Computed values

## amorphous HfO2 surface with an OH density of 6.7 nm⁻², reaction C4H10N* + H* → BuNH2 at a full inhibitor layer of butylamine (bound by BuNH2 + OH* → C4H10N* + H2O; 4.2 per nm²), in-plane cell area 1.19 nm²
transition-state theory on HSE06-D3(BJ)//r2SCAN+rVV10 results
remark: r2SCAN+rVV10 missed its lab check on layers' densities and losses; one patch of a glass that a learned potential made
Arrhenius activation energy of the forward reaction at 250 °C: 0.61 eV
log10 of the forward rate constant in s⁻¹ at 250 °C: 6.7
lg(k_rev/s⁻¹), T = 250 °C: 8.9
Arrhenius desorption energy E_des of the gaseous product, T = 250 °C: 0.77 eV
lg(k_des/s⁻¹) for gaseous product desorption, T = 250 °C: 10.7

## amorphous Al2O3 surface with an OH density of 7.2 nm⁻², reaction C3H9OSi* + H* → C3H10OSi at a full inhibitor layer of hexamethyldisilazane (bound by SiMe3(NHSiMe3) + H* → SiC3H9* + SiC3H11N; 2.7 per nm²), in-plane cell area 1.11 nm²
transition-state theory on optB88-vdW//r2SCAN+rVV10 results
remark: r2SCAN+rVV10 missed its lab check on layers' densities and losses; one patch of a glass that a learned potential made; the slab has a lower form
Arrhenius activation energy of the forward reaction at 250 °C: 0.30 eV
log10 of the forward rate constant in s⁻¹ at 250 °C: 10.2
lg(k_rev/s⁻¹), T = 250 °C: 12.2
Arrhenius desorption energy E_des of the gaseous product, T = 250 °C: 1.07 eV
lg(k_des/s⁻¹) for gaseous product desorption, T = 250 °C: 8.4

## O-terminated TiN(111) with 1 ML O on the sites of the next N layer and H on 1/3 of the O atoms, reaction C5H13O2Si* + H* → C3H8 + C2H6O2Si* at a full inhibitor layer of trimethoxy(propyl)silane (bound by Si(nPr)(OMe)3 + H* → SiC5H13O2* + CH4O; 1.8 per nm²), in-plane cell area 1.62 nm²
transition-state theory on rev-vdW-DF2//r2SCAN+rVV10 results
remark: r2SCAN+rVV10 missed its lab check on layers' densities and losses; a higher saddle may lie on the way
Arrhenius activation energy of the forward reaction at 250 °C: 1.76 eV
log10 of the forward rate constant in s⁻¹ at 250 °C: -3.7
lg(k_rev/s⁻¹), T = 250 °C: 11.6

## amorphous SiO2 surface with an OH density of 4.1 nm⁻², reaction C3H9OSi* + H* → C3H10OSi at a full inhibitor layer of hexamethyldisilazane (bound by SiMe3(NHSiMe3) + H* → SiC3H9* + SiC3H11N; 2.8 per nm²), in-plane cell area 1.45 nm²
transition-state theory on optB88-vdW//r2SCAN+rVV10 results
remark: r2SCAN+rVV10 missed its lab check on layers' densities and losses; a lower path may exist; an unconfirmed saddle; one patch of a glass that a learned potential made; the slab has a lower form; with estimated vibrations
Arrhenius activation energy of the forward reaction at 250 °C: 1.51 eV
log10 of the forward rate constant in s⁻¹ at 250 °C: -1.1
lg(k_rev/s⁻¹), T = 250 °C: 10.5

## amorphous TiO2 surface with an OH density of 4.1 nm⁻², reaction BuPO3H2* → BuPO3H2 at a full inhibitor layer of butylphosphonic acid (bound by BuPO3H2 + OH* → PC4H10O3* + H2O; 3.4 per nm²), in-plane cell area 1.46 nm²
transition-state theory on ωB97M-V//r2SCAN+rVV10 results
remark: r2SCAN+rVV10 missed its lab check on layers' densities and losses; from a constrained structure, not a true saddle; one patch of a glass that a learned potential made; with estimated vibrations
Arrhenius activation energy of the forward reaction at 250 °C: 0.09 eV
log10 of the forward rate constant in s⁻¹ at 250 °C: 12.6

## hydroxylated m-ZrO2(-111), bridging OH coverage 4.5 nm⁻², reaction C2H5O* → C2H4 + O* + H* at a full inhibitor layer of ethanol (bound by EtOH + OH* → C2H5O* + H2O; 4.5 per nm²), in-plane cell area 1.33 nm²
transition-state theory on r2SCAN+rVV10 results
remark: this method missed its lab check on layers' densities and losses
Arrhenius activation energy of the forward reaction at 250 °C: 1.65 eV
decadic logarithm of the prefactor k_0 (in s⁻¹) for the forward step at 250 °C: 12.8
log10 of the forward rate constant in s⁻¹ at 250 °C: -3.0
lg(k_rev/s⁻¹), T = 250 °C: 4.8
Arrhenius desorption energy E_des of the gaseous product, T = 250 °C: 0.28 eV
log10 of the pre-exponential of the product desorption step in s⁻¹ at 250 °C: 15.6

## bare W(110), reaction C4H7O* → C3H7* + CO* at a full inhibitor layer of butanoic acid (bound by nPrCOOH → C4H7O* + O* + ½ H2; 4.0 per nm²), 1.48 nm² cell
transition-state theory on optB88-vdW//r2SCAN+rVV10 results
remark: r2SCAN+rVV10 missed its lab check on layers' densities and losses
Arrhenius activation energy of the forward reaction at 250 °C: 1.73 eV
log10 of the forward rate constant in s⁻¹ at 250 °C: -3.6
log10 of the forward rate per site in s⁻¹ at 250 °C, ignoring the reverse reaction: -3.6

## OH-covered Cu2O(100) (5.6 bridging OH per nm²), a model for native Cu oxide, reaction C2H5O* → C2H4 + OH* at a full inhibitor layer of ethanol (bound by EtOH + OH* → C2H5O* + H2O; 5.6 per nm²), in-plane cell area 1.43 nm²
transition-state theory on optB88-vdW//r2SCAN+rVV10 results
remark: r2SCAN+rVV10 missed its lab check on layers' densities and losses
Arrhenius activation energy of the forward reaction at 250 °C: 2.34 eV
log10 of the forward rate constant in s⁻¹ at 250 °C: -9.0
lg(k_rev/s⁻¹), T = 250 °C: -6.0
Arrhenius desorption energy E_des of the gaseous product, T = 250 °C: 0.24 eV
lg(k_des/s⁻¹) for gaseous product desorption, T = 250 °C: 12.7

## a-Si3N4 surface bearing 4.3 NH2 groups and 4.3 NH groups per nm², reaction C7H5O2* + H* → PhCOOH at a full inhibitor layer of benzoic acid (bound by PhCOOH + NH2* → C7H5O2* + NH3; 4.3 per nm²), in-plane cell area 1.16 nm²
transition-state theory on optB88-vdW//r2SCAN+rVV10 results
remark: r2SCAN+rVV10 missed its lab check on layers' densities and losses; its edge-sharing tetrahedra may be unusually reactive; one patch of a glass that a learned potential made; the saddle may be that of another motion; the slab has a lower form
Arrhenius activation energy of the forward reaction at 250 °C: 2.33 eV
log10 of the forward rate constant in s⁻¹ at 250 °C: -8.6

## clean Ru(0001), reaction C2H5O* → C2H4O + H* at a full inhibitor layer of ethanol (bound by EtOH → C2H5O* + ½ H2; 5.7 per nm²), in-plane cell area 1.57 nm²
transition-state theory on rev-vdW-DF2//r2SCAN+rVV10 results
remark: r2SCAN+rVV10 missed its lab check on layers' densities and losses
Arrhenius activation energy of the forward reaction at 250 °C: 0.45 eV
log10 of the forward rate constant in s⁻¹ at 250 °C: 8.7
lg(k_rev/s⁻¹), T = 250 °C: 7.6
Arrhenius desorption energy E_des of the gaseous product, T = 250 °C: 1.06 eV
lg(k_des/s⁻¹) for gaseous product desorption, T = 250 °C: 8.1

## amorphous InGaZnO4 surface with an OH density of 6.9 nm⁻², reaction C4H9S* + H* → BuSH at a full inhibitor layer of butanethiol (bound by BuSH + OH* → C4H9S* + H2O; 5.2 per nm²), in-plane cell area 1.16 nm²
transition-state theory on rev-vdW-DF2//r2SCAN+rVV10 results
remark: r2SCAN+rVV10 missed its lab check on layers' densities and losses; one patch of a glass that a learned potential made; the slab has a lower form
Arrhenius activation energy of the forward reaction at 250 °C: 1.01 eV
log10 of the forward rate constant in s⁻¹ at 250 °C: 3.2
lg(k_rev/s⁻¹), T = 250 °C: 12.2
Arrhenius desorption energy E_des of the gaseous product, T = 250 °C: 0.70 eV
lg(k_des/s⁻¹) for gaseous product desorption, T = 250 °C: 11.1

## amorphous Ta2O5 surface with an OH density of 4.7 nm⁻², reaction C5H7O2* + H* → Hacac at a full inhibitor layer of acetylacetone (enol) (bound by Hacac + OH* → C5H7O2* + H2O; 3.1 per nm²), in-plane cell area 1.27 nm²
transition-state theory on rev-vdW-DF2//r2SCAN+rVV10 results
remark: r2SCAN+rVV10 missed its lab check on layers' densities and losses; a higher saddle may lie on the way; one patch of a glass that a learned potential made; other bonds change too; the slab has a lower form
Arrhenius activation energy of the forward reaction at 250 °C: 1.02 eV
log10 of the forward rate constant in s⁻¹ at 250 °C: 3.5

## amorphous MoO3 with 4.1 OH/nm² (model of the native oxide on Mo), reaction C4H9S* → C4H8 + SH* at a full inhibitor layer of butanethiol (bound by BuSH + OH* → C4H9S* + H2O; 4.1 per nm²), in-plane cell area 1.46 nm²
transition-state theory on HSE06-D3(BJ)//r2SCAN+rVV10 results
remark: r2SCAN+rVV10 missed its lab check on layers' densities and losses; its electronic state is in doubt; may be too low, as electrons probably enter the slab's coarsely sampled conduction band; one patch of a glass that a learned potential made
Arrhenius activation energy of the forward reaction at 250 °C: 2.02 eV
log10 of the forward rate constant in s⁻¹ at 250 °C: -5.8
lg(k_rev/s⁻¹), T = 250 °C: 1.4
Arrhenius desorption energy E_des of the gaseous product, T = 250 °C: 0.57 eV
lg(k_des/s⁻¹) for gaseous product desorption, T = 250 °C: 10.7

## bare Co(0001), reaction C2H3O2* → C2H3O* + O* at a full inhibitor layer of acetic acid (bound by AcOH → C2H3O2* + ½ H2; 6.8 per nm²), 1.47 nm² cell
transition-state theory on rev-vdW-DF2//r2SCAN+rVV10 results
remark: r2SCAN+rVV10 missed its lab check on layers' densities and losses; other bonds change too
Arrhenius activation energy of the forward reaction at 250 °C: 1.00 eV
log10 of the forward rate constant in s⁻¹ at 250 °C: 3.6
log10 of the forward rate per site in s⁻¹ at 250 °C, ignoring the reverse reaction: 3.6

## clean (001) surface of C54-TiSi2, reaction C4H10O3P* → C4H10O2P* + O* at a full inhibitor layer of butylphosphonic acid (bound by BuPO3H2 → PC4H10O3* + H*; 3.8 per nm²), in-plane cell area 1.57 nm²
transition-state theory on r2SCAN+rVV10 results
remark: this method missed its lab check on layers' densities and losses; a higher saddle may lie on the way; the slab has a lower form
Arrhenius activation energy of the forward reaction at 250 °C: 1.73 eV
decadic logarithm of the prefactor k_0 (in s⁻¹) for the forward step at 250 °C: 13.3
log10 of the forward rate constant in s⁻¹ at 250 °C: -3.3
log10 of the forward rate per site in s⁻¹ at 250 °C, ignoring the reverse reaction: -3.3